First-principles data

crystal; space group; theory; mean linear thermal expansion at 300 K by PBEsol [10⁻⁶/K]; mean linear thermal expansion from 300 to 1000 K by PBEsol [10⁻⁶/K]; mean Grüneisen parameter at 300 K by PBEsol; thermal pressure coefficient at 300 K by PBEsol [MPa/K]
orthorhombic Sc3B2N3; Cmmm; PBEsol, quasi-harmonic to first order; 7.4; 9.2; 1.59; 4.51